DFT results

We ran DFT (r2SCAN) on LiTaCoGa in F-43m and found that its length of lattice vector a is 5.871 Å. We ran DFT (r2SCAN) on Sc4SiPS2 in I-4m2 and found that its length of lattice vector a is 5.304 Å, its lattice parameter c is 10.64 Å, its theoretical density is 3.362 g cm⁻³, its ⟨dNN⟩ is 2.639 Å and its shortest interatomic contact is 2.626 Å. When the point defect Bi_{Sn} in IrSn2 in Fm-3m (1 in 16) is calculated with DFT (r2SCAN), the length of lattice vector a is 6.391 Å, the mean dopant–neighbour distance over the 4 closest atoms is 2.823 Å and the change in cell volume per atom is 1.406 %. When the point defect In_{Ge} in Ti2Ge in I4/mcm (1 in 8) is calculated with DFT (r2SCAN), the length of lattice vector a is 6.228 Å, the lattice parameter c is 5.116 Å, the mean dopant–neighbour distance over the 10 closest atoms is 2.733 Å and the change in cell volume per atom is 2.444 %.